DFT results

compound & symmetry & case & method & remark & result \\
\hline
orthorhombic Cd$_{2}$SiO$_{4}$ & Pbam & - & SevenNet-l3i5 (machine-learned potential) & - & Hill shear modulus 56.56 GPa; aggregate Young's modulus Y (VRH) 153.1 GPa; ν$_{H}$ 0.354; longitudinal acoustic velocity (polycrystalline average) 6.124 km/s; transverse elastic wave velocity in the polycrystal 2.914 km/s; Debye temperature (elastic) 435.1 K \\
tetragonal Cd$_{3}$Ir$_{4}$Si & I4/mmm & - & PET-MAD-S 1.6 (machine-learned potential) & - & Hill shear modulus 47.56 GPa; aggregate Young's modulus Y (VRH) 131.2 GPa; single-crystal elastic constant C11 285.4 GPa; single-crystal elastic constant C12 131.9 GPa; single-crystal elastic constant C13 147.2 GPa; single-crystal elastic constant C33 215.6 GPa \\
orthorhombic Ga$_{6}$Os$_{6}$Mn & Immm & - & PET-OMat-S (machine-learned potential) & doubtful: it relaxed to a cell whose proportions differ from the given one's by over 8% & Hill shear modulus 47.49 GPa; aggregate Young's modulus Y (VRH) 130.3 GPa; ν$_{H}$ 0.372; longitudinal acoustic velocity (polycrystalline average) 4.263 km/s; transverse elastic wave velocity in the polycrystal 1.923 km/s; Debye temperature (elastic) 255.9 K \\
monoclinic ordered HgS$_{0.25}$Se$_{0.75}$ & C2/m & - & MACE-MPA-0 (machine-learned potential) & - & Hill shear modulus 17.63 GPa; aggregate Young's modulus Y (VRH) 47.58 GPa; ν$_{H}$ 0.350; longitudinal acoustic velocity (polycrystalline average) 2.871 km/s; transverse elastic wave velocity in the polycrystal 1.380 km/s; Debye temperature (elastic) 160.1 K \\
trigonal IrLiRbCl$_{6}$ & P312 & - & MACE-MPA-0 (machine-learned potential) & - & Hill shear modulus 5.63 GPa; aggregate Young's modulus Y (VRH) 14.70 GPa; single-crystal elastic constant C11 24.87 GPa; single-crystal elastic constant C12 12.24 GPa; single-crystal elastic constant C13 8.39 GPa; single-crystal elastic constant C33 13.30 GPa \\
tetragonal Fe$_{4}$MnV$_{5}$ & P4/mmm & - & PET-OMat-S (machine-learned potential) & - & Hill shear modulus 69.45 GPa; aggregate Young's modulus Y (VRH) 187.3 GPa; single-crystal elastic constant C11 285.7 GPa; single-crystal elastic constant C12 165.4 GPa; single-crystal elastic constant C13 169.8 GPa; single-crystal elastic constant C33 276.8 GPa \\
orthorhombic TlRb$_{2}$As & Amm2 & using the Cs$_{2}$TlAs cell parameters & DFT-PBEsol & - & Hill shear modulus 5.80 GPa; aggregate Young's modulus Y (VRH) 14.36 GPa; ν$_{H}$ 0.239; longitudinal acoustic velocity (polycrystalline average) 1.961 km/s; transverse elastic wave velocity in the polycrystal 1.148 km/s \\
Ba2ZnSeO6 & Fm-3m & - & DFT-PBEsol & doubtful & Hill shear modulus 60.36 GPa; aggregate Young's modulus Y (VRH) 157.2 GPa; ν$_{H}$ 0.302; longitudinal acoustic velocity (polycrystalline average) 5.582 km/s; transverse elastic wave velocity in the polycrystal 2.974 km/s; Debye temperature (elastic) 425.9 K \\
Cd4MgO5 & I4/m & - & MACE-MPA-0 (machine-learned potential) & - & Hill shear modulus 48.89 GPa; aggregate Young's modulus Y (VRH) 129.7 GPa; ν$_{H}$ 0.327; longitudinal acoustic velocity (polycrystalline average) 5.153 km/s; transverse elastic wave velocity in the polycrystal 2.614 km/s; Debye temperature (elastic) 372.4 K \\
monoclinic Ni$_{7}$Fe$_{5}$ & C2/m & - & PET-OMat-S (machine-learned potential) & - & Hill shear modulus 75.42 GPa; aggregate Young's modulus Y (VRH) 196.6 GPa; ν$_{H}$ 0.303; longitudinal acoustic velocity (polycrystalline average) 5.591 km/s; transverse elastic wave velocity in the polycrystal 2.970 km/s; Debye temperature (elastic) 442.1 K \\
tetragonal SnPt$_{5}$Sb & P4/mmm & - & SevenNet-l3i5 (machine-learned potential) & - & Hill shear modulus 35.73 GPa; aggregate Young's modulus Y (VRH) 100.3 GPa; single-crystal elastic constant C11 219.4 GPa; single-crystal elastic constant C12 155.3 GPa; single-crystal elastic constant C13 151.9 GPa; single-crystal elastic constant C33 199.1 GPa \\
monoclinic HgCdBeSe$_{3}$ & Cm & - & PET-MAD-S 1.6 (machine-learned potential) & - & Hill shear modulus 22.83 GPa; aggregate Young's modulus Y (VRH) 60.13 GPa; ν$_{H}$ 0.317; longitudinal acoustic velocity (polycrystalline average) 3.675 km/s; transverse elastic wave velocity in the polycrystal 1.903 km/s; Debye temperature (elastic) 218.2 K \\